At the r2SCAN level, a neutral In-on-Ca antisite in Ca2Pt3InGa4 (space group P-4m2) (30-atom cell) shows a D(E) averaged from about 0.4 eV below to about 0.4 eV above EF of 0.416 states/eV per atom.

At the WC level, an Y dopant on a Hf site (Y_Hf) (14-fold site) in hexagonal Hf4Al3 (space group P6/mmm) (under +3% of biaxial strain in the (0001) plane, 25% Y) shows a D(E) averaged from about 0.4 eV below to about 0.4 eV above EF of 0.665 states/eV per atom.

According to r2SCAN+SOC, In substituting for Nb in NbPt2 (space group Immm) (1 in 9) has a D(E) averaged from about 0.4 eV below to about 0.4 eV above EF of 0.577 states/eV per atom.

At the HSEsol level, orthorhombic Sc3In5 (space group Cmmm) shows a D(E) averaged from about 0.4 eV below to about 0.4 eV above EF of 0.460 states/eV per atom.

At the EV93 level, a neutral Co vacancy (V_Co) in hexagonal LuCo3B2 (space group P6/mmm) (36-atom cell) shows a D(E) averaged from about 0.4 eV below to about 0.4 eV above EF of 0.562 states/eV per atom.

At the HSEsol level, a Mg dopant on an Al site (Mg_Al) in 2H Cu3Al martensite (1 in 8) shows a D(E) averaged from about 0.4 eV below to about 0.4 eV above EF of 0.249 states/eV per atom.

At the optB88-vdW level, a Sn dopant on a Ge site (Sn_Ge) (6-fold site) in hexagonal ZrRh6Ge4 (space group P-6m2) (8.33% Sn) shows a D(E) averaged from about 0.4 eV below to about 0.4 eV above EF of 0.486 states/eV per atom.

According to HSE12s, Lu substituting for Ti (11-fold site) in Ti2Sn (space group P63/mmc) (4.17% Lu) (remark: doubtful: the average over energy may be far from the value at the Fermi level itself, and can even change the other way) has a D(E) averaged from about 0.4 eV below to about 0.4 eV above EF of 0.480 states/eV per atom.

At the PBEsol level, orthorhombic Li5Sc3 (space group Cmmm) shows a D(E) averaged from about 0.4 eV below to about 0.4 eV above EF of 1.222 states/eV per atom, an isotropic shear modulus μ (Hill approximation) of 15.69 GPa, a Hill Young's modulus EH of 39.83 GPa, a ν (Hill average) of 0.269, a polycrystalline longitudinal elastic wave velocity vl of 5.402 km/s and a S-wave velocity of the polycrystalline material of 3.037 km/s.

At the HISS level, an Ir dopant on a Pt site (Ir_Pt) in tetragonal SrPt2Cd4 (space group P42/mnm) (1 in 8) shows a D(E) averaged from about 0.4 eV below to about 0.4 eV above EF of 0.304 states/eV per atom.

According to WC, Rb substituting for Cs in Cs2TaBr2I4 (space group C2/m) (1 in 8) has a D(E) averaged from about 0.4 eV below to about 0.4 eV above EF of 0.753 states/eV per atom.

According to HSE06, hexagonal Nb2GaN (space group P63/mmc) has a D(E) averaged from about 0.4 eV below to about 0.4 eV above EF of 0.354 states/eV per atom.

According to LDA, tetragonal VNi2Zn3 (space group P4/mmm) has a D(E) averaged from about 0.4 eV below to about 0.4 eV above EF of 0.633 states/eV per atom.

At the r2SCAN level, orthorhombic Ti3AgCu4 (space group Pmm2) shows a D(E) averaged from about 0.4 eV below to about 0.4 eV above EF of 0.751 states/eV per atom.

At the r2SCAN level, a La dopant on a Th site (La_Th) in cubic Mg2Th (space group Fd-3m) (1 in 8) shows a D(E) averaged from about 0.4 eV below to about 0.4 eV above EF of 0.911 states/eV per atom.

At the r2SCAN+rVV10 level, a neutral vanadium vacancy (Vac_V) (site 2 of 2) in orthorhombic V2NbMoTe8 (space group Pmm2) (24-atom cell) shows a D(E) averaged from about 0.4 eV below to about 0.4 eV above EF of 0.545 states/eV per atom, a spin polarization ratio near the Fermi energy of 25.75 % and a maximum local spin moment of 1.093 Bohr magnetons.

At the LDA level, an Au dopant on an Ir site (Au_Ir) (site 3 of 3) in monoclinic RuIr3 (space group C2/m) (1 in 24) shows a D(E) averaged from about 0.4 eV below to about 0.4 eV above EF of 0.936 states/eV per atom.

According to TM, a Mo dopant on a W site (Mo_W) in orthorhombic W2C (1 in 16) has a D(E) averaged from about 0.4 eV below to about 0.4 eV above EF of 0.483 states/eV per atom.

At the HSE06 level, SrPd4Si2 (space group P42/mnm) shows a D(E) averaged from about 0.4 eV below to about 0.4 eV above EF of 0.383 states/eV per atom.

At the GAM level, a Sb dopant on a Ge site (Sb_Ge) (site 2 of 3) in orthorhombic Nb2W2Ge3Si5 (space group Pmm2) (1 in 6) shows a D(E) averaged from about 0.4 eV below to about 0.4 eV above EF of 0.262 states/eV per atom.

At the BEEF-vdW level, a Mn dopant on an Ir site (Mn_Ir) in tetragonal IrCo2Al3 (space group P4/mmm) (1 in 4) shows a D(E) averaged from about 0.4 eV below to about 0.4 eV above EF of 0.447 states/eV per atom, a spin polarization ratio near the Fermi energy of -30.03 %, a total magnetization of the cell of 0.601 Bohr magnetons and a maximum local spin moment of 1.652 Bohr magnetons.

At the r2SCAN level, monoclinic Sr2Pd4InGa (space group C2/c) shows a D(E) averaged from about 0.4 eV below to about 0.4 eV above EF of 0.349 states/eV per atom and a mixing enthalpy with respect to Pmmn SrPd2In and Pmmn SrPd2Ga of 2.093 meV atom⁻¹.

At the r2SCAN+rVV10 level, In substituting for Mo (site 2 of 2) in TaMo3Se6Te2 (space group P-6m2) (11.1% In) shows a D(E) averaged from about 0.4 eV below to about 0.4 eV above EF of 0.413 states/eV per atom.

According to r2SCAN, trigonal Ba3Ta2CrO9 (space group P-3m1) has a D(E) averaged from about 0.4 eV below to about 0.4 eV above EF of 0.143 states/eV per atom, a spin polarization ratio near the Fermi energy of -64.96 % and a maximum local spin moment of 2.316 Bohr magnetons.